Task: estimate the r2SCAN result for RuIrO4(100) surface in Cmmm, #65 (O-terminated, with RuIrO2 beneath).
Answer: work function 5.7 eV

Q: What does r2SCAN give for N replacing O next to Sc replacing Zr (N_O–Sc_Zr) in monoclinic ZrO2 in P21/c, #14 (remark: N_O–Sc_Zr(0) is lower with its parts further apart)?
A: The metastable transition level above valence band (+1/0) is 1.47 eV and the metastable transition level above valence band (0/-1) is 1.50 eV.

Q: What does HSE06 give for interstitial H in Be2Ge2AsP3 in C2?
A: The transition level above valence band (+1/-1) is 1.14 eV and the transition level below conduction band (+1/-1) is 0.34 eV.

Q: What does r²SCAN+rVV10 give for a random alloy of SnS1.741Te0.259 in P-3m1?
A: The volume is 25 Å³/atom.

Task: estimate the r²SCAN with HSE06 band edges result for Er replacing Sr (Er_Sr) in SrMgZnF6 in P-31c, #163.
Answer: emission width at 300 K (hole capture at charge 0) 0.95 eV

Task: estimate the r2SCAN result for the (210) surface of Sr6ZrO8 in Fm-3m (ending in O over Sr2ZrO2, from the bulk band edges).
Answer: electron affinity 0.6 eV

Q: What does r²SCAN+rVV10 give for LiClO4·3H2O(10-10) surface in P63mc, #186 (terminated by 2 O, with ClOH2 beneath)?
A: The calculated gap at face is 6.09 eV.

Q: What does HSE06 give for a Nd interstitial (Nd_i) in PbFCl-type NdSF (remark: 4f levels left out)?
A: The transition level above valence band (+3/+2) is 1.94 eV, the transition level below conduction band (+3/+2) is 0.22 eV, the transition level above valence band (+2/+1) is 2.06 eV and the transition level below conduction band (+2/+1) is 0.10 eV.

Task: estimate the HSE06 result for Cd2SnSiAs4(101) surface in I-4, #82 (As-terminated, with Cd beneath, from the bulk band edges).
Answer: electron affinity 4.2 eV

Q: What does r2SCAN give for V3Te(100) surface in Pm-3n, #223 (V-terminated, with V2Te beneath and, on the other side, V2Te-terminated, with V beneath)?
A: The mean surface energy is 2.07 J/m² and the mean tensile surface stress averaged over directions is 2.1 N/m.

Task: estimate the r²SCAN+rVV10 with HSE06 band edges result for a vacancy on the Te sublattice (V_Te) in AgMg2InTe4 in I-42m, #121 (at the defect's most favorable μ limit).
Answer: formation energy with Fermi level in mid gap 2.35 eV

Q: What does DD-RSH-CAM give for an In-on-Ba antisite (In_Ba) in brownmillerite Ba2In2O5 (remark: further charges may be stable)?
A: The transition level above valence band (+1/-1) is 3.00 eV and the transition level below conduction band (+1/-1) is 0.27 eV.

Task: estimate the r²SCAN+U result for a random alloy of Bi2Fe1.5Al2.5O9 in Pbam.
Answer: volume 13 Å³/atom

Task: estimate the r²SCAN+rVV10 result for hexagonal HgO(10-10) surface (O-terminated, with Hg beneath, from the bulk band edges).
Answer: electron affinity 5.0 eV

Task: estimate the HSE06 result for Na2Cu2ZrS4(20-1) surface in C2/m, #12 (Cu-terminated, with Na beneath, from the bulk band edges).
Answer: ionization potential 4.5 eV

Task: estimate the r²SCAN with HSE06 band edges result for Si replacing N (Si_N) in Sn2O(CN2) in Pccn, #56 (reservoirs: phases into which the host would decompose).
Answer: formation energy with Fermi level at valence band top (charge +3) 3.77 eV, formation energy with Fermi level at valence band top (charge +2) 4.61 eV, formation energy with Fermi level at valence band top (charge 0) 6.90 eV and formation energy with Fermi level at valence band top (charge -1) 7.77 eV